* (100)-oriented Sr2Bi surface (I4/mmm, no. 139), 10.1 Å slab: GGA-PBE WF 2.4 eV